compound; space group; system; functional; remark; result
gaseous PH2(NEtMe); -; name: (ethylmethylamino)phosphine; binary-encounter-Bethe (BEB) theory on G0W0 levels//ωB97X-D3(BJ); not checked against measurements; "Maxwellian electron-impact ionization rate coefficient at Te = 2 eV 4.9e-16 m³/s; Maxwellian electron-impact ionization rate coefficient at Te = 3 eV 3.6e-15 m³/s; Maxwellian electron-impact ionization rate coefficient at Te = 5 eV 2.2e-14 m³/s; Maxwellian electron-impact ionization rate coefficient at Te = 10 eV 1.1e-13 m³/s"
monoclinic hafnium(IV) oxide; P21/c, no. 14; complex formed by Zr on the Hf site and Si on the Hf site (ZrHf–SiHf), charge -1, spin 1/2, about C1 symmetry, nucleus: O with 1 Si at 1.67 Å and 2 Hf at 2.11 to 2.19 Å, 1.67 Å from the atom with the most spin; PBEsol on HSE06 geometries; -; "isotropic ¹⁷O hyperfine constant A_iso -61.4 MHz; anisotropic ¹⁷O hyperfine coupling constant b (A∥ = a + 2b) -8.06 MHz; oxygen-17 quadrupole coupling constant (QCC) -3.16 MHz; net spin within the atom's Voronoi cell 0.053 electrons"
oxidation in aqueous solution of the Si-Si bond in SiF-Si at a corner atom of a ten-silicon-atom cage capped with H, mimicking a (111) face, by HO2⁻ ions; -; 3 further explicit waters, etchant at 1 mol/L, multistep oxidation; r²SCAN-D4/SMD//B3LYP-D4; this method missed its lab check; "Gibbs free energy of the intermediate (bond intact) relative to the separated reactants at 25 °C 5.4 kJ/mol; TS2 free energy relative to the sum of the isolated reactants (Si-O forms as Si-Si and O-O break with H transfer, T = 25 °C) 7.7 kJ/mol"
gaseous NbCl4(OtBu)⁻; -; doublet, anion of: (tert-butoxo)tetrachloroniobium; ωB97X-D3(BJ); -; "most positive spin population of an individual chlorine atom from Hirshfeld analysis 0.05; Hirshfeld spin population of the tert-butoxy group 0.00"
amorphous indium gallium zinc oxide with an atomic ratio of In:Ga:Zn = 1:4:1; -; "O atom (bonded to 1 In and 3 Ga; 3.68 Å from the defect) at interstitial H (charge +1; as a hydroxyl; nearest metals Ga at 2.4 Å, In at 2.8 Å, Ga at 2.8 Å, Ga at 3.0 Å and In at 3.1 Å)"; DFT (r2SCAN); "not checked against measurements; a learned potential made the glass; without the cell's charged background, about 0.2 eV higher per unit of positive charge; with the core hole its sign may differ"; "initial-state O 1s binding energy relative to the average for oxygen in the defect-free film 0.11 eV; initial-state chemical shift of the O 1s XPS binding energy from the same atom's defect-free value 0.14 eV"
monoclinic zirconium(IV) oxide; P21/c, no. 14; complex formed by an O monovacancy and Ca on the Zr site (VO–CaZr), charge +1, spin 1/2, on the O site with 3 Zr at a mean 2.09 Å, about C1 symmetry, nucleus: Zr with 7 O at 2.03 to 2.27 Å, 2.15 Å from the atom with the most spin; r²SCAN on HSE06 geometries; "this charge is never the stable one; the isotropic part is numerically unsure by about 3 MHz; the isotropic part lacks core polarization; in a test radical the isotropic part was over 25% off the all-electron value"; isotropic component of the ⁹¹Zr hyperfine tensor 9.48 MHz
H2 adsorbate on Al-terminated Al3Ti(110) bearing 8.6 I atoms nm⁻²; -; 1.4 nm² cell; rev-vdW-DF2; "the surface itself rearranges; the layer rearranges into a lower form than its reference; the layer has a lower arrangement that the search missed; the search may have missed a lower arrangement of the layer; may include a further rebuilding of the surface"; d_H–H of the adsorbed species 0.75 Å
the gas-phase insertion SiBr4 + SiHCl → SiHBrClSiBr3; -; -; PBE0-D3(BJ)//ωB97X-D3(BJ); the same calculation in ωB97M-V missed its lab check on activation energies; enthalpy of activation at 298 K (singlet pathway, from separated reactants) -16.2 kJ/mol